{"compound": "bare wurtzite ZnO(10-10)", "system": "C atom (in CH3; bonded to 3 H, and to Zn of the surface; one of 2 alike) of the adsorbed product of the step AlMe2* → AlMe* + Me* (earlier: AlMe3 monomer dissociates at its bond to Me), coverage 0.75 per nm²", "method": "r2SCAN ΔSCF on r2SCAN+rVV10 geometries", "remark": "not checked against measurements; the product may have lower forms", "core-level C 1s binding-energy shift (relative to C bonded to 3 H and Al in gaseous AlMe3) [eV]": -1.74, "initial-state part of the C 1s shift (relative to C bonded to 3 H and Al in gaseous AlMe3) [eV]": -0.10, "final-state (screening) part of the C 1s shift (relative to C bonded to 3 H and Al in gaseous AlMe3) [eV]": -1.64}
{"compound": "clean monoclinic ZrO2(-111) slab", "system": "C atom (in C5H7O2; bonded to O and 2 C; one of 2 alike) of reacted acetylacetone (enol) (split into C5H7O2 (on Zr) and H (on O)), adsorption density 0.75 nm⁻²", "method": "PBEsol ΔSCF on r2SCAN+rVV10 geometries", "remark": "not checked against measurements; other products may be lower", "core-level C 1s binding-energy shift (relative to C bonded to O and 2 C in gaseous Hacac, C-O 1.25 Å, C-C 1.43 to 1.50 Å) [eV]": -0.75}
{"compound": "(101) surface of α-cristobalite SiO2 with a single-silanol density of 4.9 nm⁻²", "system": "C atom (in C4H12NO3Si; bonded to H, N, O and C) of the adsorbed product of the step O-SiH2(NEt2)* + O3 → O-SiH2(NEtCHMe-OOOH)* (earlier: SiH2(NEt2)2 binds at O-H and loses NEt2 as HNEt2), adsorption density 0.61 nm⁻²", "method": "HSE06 ΔSCF on r2SCAN+rVV10 geometries", "remark": "not checked against measurements; the product may have lower forms", "core-level C 1s binding-energy shift (relative to C bonded to 2 H, N and C in gaseous SiH2(NEt2)2) [eV]": 2.02}
{"compound": "clean monoclinic HfO2(-111) slab", "system": "C atom (bonded to 3 H and Si; one of 3 alike) of intact adsorbed SiMe3(NMe2), adsorption density 0.76 nm⁻²", "method": "r2SCAN ΔSCF on r2SCAN+rVV10 geometries", "remark": "not checked against measurements", "core-level C 1s binding-energy shift (relative to C bonded to 3 H and Si in gaseous SiMe3(NMe2)) [eV]": 0.25}
{"compound": "4H-SiC(0001) with each outermost Si capped by one OH", "system": "C atom (bonded to 3 H and Al; one of 3 alike) of intact adsorbed AlMe3, adsorption density 1.02 nm⁻²", "method": "HSE06 ΔSCF on r2SCAN+rVV10 geometries", "remark": "not checked against measurements; an idealized termination", "core-level C 1s binding-energy shift (relative to C bonded to 3 H and Al in gaseous AlMe3) [eV]": -1.86}
{"compound": "(0001) face of hexagonal-phase La2O3 after hydroxylation, with OH at an areal density of 10.0 nm⁻²", "system": "C atom (in C3H9Si; bonded to 3 H and Si; one of 3 alike) of reacted SiMe3Cl (split into C3H9Si (on O) and Cl (on La)), adsorption density 0.83 nm⁻²", "method": "r2SCAN ΔSCF on r2SCAN+rVV10 geometries", "remark": "not checked against measurements; one of several forms of this termination; the surface is metastable, as it has a lower form; other products may be lower; a little less sure, as it converged slowly", "core-level C 1s binding-energy shift (relative to C bonded to 3 H and Si in gaseous SiMe3Cl) [eV]": -2.30, "final-state (screening) part of the C 1s shift (relative to C bonded to 3 H and Si in gaseous SiMe3Cl) [eV]": -1.17}
{"compound": "amorphous Si3N4 with NH2 and NH surface densities of 4.3 and 4.3 nm⁻², respectively", "system": "C atom (in a molecule with no bond to the surface; bonded to 3 F and C; one of 2 alike) of intact adsorbed hexafluoroacetylacetone (enol), adsorption density 0.86 nm⁻²", "method": "r2SCAN ΔSCF on r2SCAN+rVV10 geometries", "remark": "not checked against measurements; one small patch, and a learned potential made the glass; the surface is metastable, as it has a lower form; at best metastable, as a reacted form is lower; less sure, as electrons probably drifted into a level that the hole pulls down", "core-level C 1s binding-energy shift (relative to C bonded to 3 F and C in gaseous Hhfac, a mean over 2 such atoms) [eV]": -2.07, "final-state (screening) part of the C 1s shift (relative to C bonded to 3 F and C in gaseous Hhfac, a mean over 2 such atoms) [eV]": -1.50}
{"compound": "bare amorphous Al2O3", "system": "C atom (in C3H9Si; bonded to 3 H and Si; one of 3 alike) of reacted SiMe3Cl (split into C3H9Si (on O) and Cl (on Al)), coverage 0.90 per nm²", "method": "PBEsol ΔSCF on r2SCAN+rVV10 geometries", "remark": "not checked against measurements; one small patch, and a learned potential made the glass; other products may be lower", "core-level C 1s binding-energy shift (relative to C bonded to 3 H and Si in gaseous SiMe3Cl) [eV]": -0.55}
{"compound": "clean GaAs(110) surface", "system": "C atom (bonded to 3 H and N; one of 8 alike) of intact adsorbed Zr(NMe2)4, adsorption density 0.74 nm⁻²", "method": "PBEsol ΔSCF on r2SCAN+rVV10 geometries", "remark": "not checked against measurements", "core-level C 1s binding-energy shift (relative to C bonded to 3 H and N in gaseous Zr(NMe2)4, a mean over 8 such atoms) [eV]": 0.15}
{"compound": "(NH2 + H)/Si(100)-(2×1) (one pair per dimer, all NH2 on one side of the row)", "system": "C atom (in CO2; bonded to 2 O, and to Si of the surface) of reacted CO2 (inserted into a surface Si-Si bond), adsorption density 0.85 nm⁻²", "method": "r2SCAN ΔSCF on r2SCAN+rVV10 geometries", "remark": "not checked against measurements; other products may be lower; less sure, as electrons probably drifted into a level that the hole pulls down", "core-level C 1s binding-energy shift (relative to C bonded to 2 O in gaseous CO2) [eV]": -6.08, "final-state (screening) part of the C 1s shift (relative to C bonded to 2 O in gaseous CO2) [eV]": -4.19}
{"compound": "clean Ge(100)-p(2×2) with buckled dimers", "system": "C atom (bonded to 3 H and N; one of 8 alike) of intact adsorbed Zr(NMe2)4, adsorption density 0.78 nm⁻²", "method": "HSE06 ΔSCF on r2SCAN+rVV10 geometries", "remark": "not checked against measurements", "core-level C 1s binding-energy shift (relative to C bonded to 3 H and N in gaseous Zr(NMe2)4, a mean over 8 such atoms) [eV]": -0.43}
{"compound": "Ru(0001) with a quarter monolayer of atomic oxygen adsorbed at hcp hollows in a (2×2) arrangement", "system": "C atom (in C8H13Pt; bonded to H, 2 C and Pt; one of 4 alike) of the adsorbed product of the step Pt(MeCp)Me3 → Pt(MeCp)Me2* + Me*, adsorption density 0.99 nm⁻²", "method": "r2SCAN ΔSCF on r2SCAN+rVV10 geometries", "remark": "not checked against measurements; the product may have lower forms", "core-level C 1s binding-energy shift (relative to C bonded to H, 2 C and Pt in gaseous Pt(MeCp)Me3, C-C 1.43 Å, C-Pt 2.33 Å, after adding the adsorbate-free surface's work function) [eV]": -0.37, "initial-state part of the C 1s shift (relative to C bonded to H, 2 C and Pt in gaseous Pt(MeCp)Me3, C-C 1.43 Å, C-Pt 2.33 Å, after adding the adsorbate-free surface's work function) [eV]": 1.68, "final-state (screening) part of the C 1s shift (relative to C bonded to H, 2 C and Pt in gaseous Pt(MeCp)Me3, C-C 1.43 Å, C-Pt 2.33 Å, after adding the adsorbate-free surface's work function) [eV]": -2.05}
{"compound": "distorted cubic TaN(100) without adsorbates", "system": "C atom (bonded to H and 2 C, and to Ta of the surface; C-C 1.39 to 1.52 Å, C-surface Ta 2.47 Å) of intact adsorbed Ru(EtCp)2, adsorption density 0.65 nm⁻²", "method": "r2SCAN ΔSCF on r2SCAN+rVV10 geometries", "remark": "not checked against measurements; the thin slab distorts; the surface is metastable, as it has a lower form; a lower magnetic state wasn't used; partly dissociated, with a bond stretched by over 18%; the slab is probably too thin, so it may be 0.4 eV off; a bond of the surface opens", "core-level C 1s binding-energy shift (relative to C bonded to H, 2 C and Ru in gaseous Ru(EtCp)2, 1.43, 1.43 and 2.18 Å from its heavy neighbours, after adding the adsorbate-free surface's work function) [eV]": -2.50, "initial-state part of the C 1s shift (relative to C bonded to H, 2 C and Ru in gaseous Ru(EtCp)2, 1.43, 1.43 and 2.18 Å from its heavy neighbours, after adding the adsorbate-free surface's work function) [eV]": -0.31, "final-state (screening) part of the C 1s shift (relative to C bonded to H, 2 C and Ru in gaseous Ru(EtCp)2, 1.43, 1.43 and 2.18 Å from its heavy neighbours, after adding the adsorbate-free surface's work function) [eV]": -2.19}
{"compound": "gaseous trimethylphosphine (PMe3)", "system": "C atom (bonded to 3 H and P; one of 3 alike), isolated-molecule calculation", "method": "CCSD(T) with a fixed core hole on r2SCAN+rVV10 geometries", "core-level C 1s binding-energy shift (relative to C bonded to 4 H in gaseous CH4) [eV]": -0.56}
{"compound": "bare W(110) slab", "system": "C atom (bonded to 3 H and C) of intact adsorbed butanal, adsorption density 0.88 nm⁻²", "method": "RPBE ΔSCF on r2SCAN+rVV10 geometries", "remark": "not checked against measurements; the hole is probably overscreened in this small cell", "core-level C 1s binding-energy shift (relative to C bonded to 3 H and C in gaseous butanal, after adding the adsorbate-free surface's work function) [eV]": -0.93}
{"compound": "SiO2 on 4H-SiC(1-100)", "system": "C atom (bonded to 1 H at 1.10 Å and 3 Si at 1.81 to 1.84 Å; bonded to the added H; 0.7 Å into the 4H-SiC from the interface) at interstitial H (charge -1; 1.7 Å into the 4H-SiC from the interface) in a stack", "method": "PBEsol ΔSCF on HSE06 geometries", "remark": "atoms' shifts narrowly missed their lab check; one small model of the interface", "core-level C 1s binding-energy shift (relative to the mean line inside the 4H-SiC without the defect) [eV]": -0.77, "initial-state part of the C 1s shift (relative to the mean line inside the 4H-SiC without the defect) [eV]": -1.06, "final-state (screening) part of the C 1s shift (relative to the mean line inside the 4H-SiC without the defect) [eV]": 0.29}
{"compound": "bare Ir(111) slab", "system": "C atom (in C14H17Ru; bonded to C and Ru, and to 3 Ir of the surface) of reacted Ru(EtCp)2 (split into C14H17Ru (on Ir) and H (on Ir)), adsorption density 0.98 nm⁻²", "method": "PBEsol ΔSCF on r2SCAN+rVV10 geometries", "remark": "not checked against measurements; other products may be lower", "core-level C 1s binding-energy shift (relative to C bonded to H, 2 C and Ru in gaseous Ru(EtCp)2, the higher in binding energy of 2 such, after adding the adsorbate-free surface's work function) [eV]": 0.09}
{"compound": "bare amorphous InGaZnO4 substrate", "system": "C atom (bonded to H and 2 C; one of 3 alike) of adsorbed InCp (with a ligand detached from its metal), adsorption density 0.86 nm⁻²", "method": "r2SCAN ΔSCF on r2SCAN+rVV10 geometries", "remark": "not checked against measurements; one small patch, and a learned potential made the glass; partly dissociated, with a bond stretched by over 18%", "core-level C 1s binding-energy shift (relative to C bonded to H, 2 C and In in gaseous InCp) [eV]": -0.09, "initial-state part of the C 1s shift (relative to C bonded to H, 2 C and In in gaseous InCp) [eV]": 1.14, "final-state (screening) part of the C 1s shift (relative to C bonded to H, 2 C and In in gaseous InCp) [eV]": -1.23}
{"compound": "OH-covered β-Ga2O3(010) (terminal hydroxyl density 5.8 nm⁻², bridging hydroxyl density 5.8 nm⁻²)", "system": "C atom (in C11H25HfN3; bonded to 3 H and N; C-N 1.47 Å) of reacted HfCp(NMe2)3 (turned into C11H25HfN3 (with H2 from the slab, on O)), adsorption density 0.73 nm⁻²", "method": "HSE06 ΔSCF on r2SCAN+rVV10 geometries", "remark": "not checked against measurements; other products may be lower", "core-level C 1s binding-energy shift (relative to C bonded to 3 H and N in gaseous HfCp(NMe2)3) [eV]": 1.01}
{"compound": "clean InP(110) surface", "system": "C atom (bonded to H and 2 C) of intact adsorbed hexafluoroacetylacetone (enol), adsorption density 0.68 nm⁻²", "method": "PBEsol ΔSCF on r2SCAN+rVV10 geometries", "remark": "not checked against measurements", "core-level C 1s binding-energy shift (relative to C bonded to H and 2 C in gaseous Hhfac) [eV]": -2.71}
{"compound": "hydroxylated (001) face of anatase-phase TiO2 bearing 4.7 terminal OH groups per square nanometer", "system": "C atom (bonded to 2 H and 2 C; one of 2 alike) of intact adsorbed BuNH2, adsorption density 0.78 nm⁻²", "method": "r2SCAN ΔSCF on r2SCAN+rVV10 geometries", "remark": "not checked against measurements; the real surface's full reconstruction is left out; at best metastable, as a reacted form is lower", "core-level C 1s binding-energy shift (relative to C bonded to 2 H and 2 C in gaseous BuNH2, a mean over 2 such atoms) [eV]": -0.03, "initial-state part of the C 1s shift (relative to C bonded to 2 H and 2 C in gaseous BuNH2, a mean over 2 such atoms) [eV]": 0.85, "final-state (screening) part of the C 1s shift (relative to C bonded to 2 H and 2 C in gaseous BuNH2, a mean over 2 such atoms) [eV]": -0.88}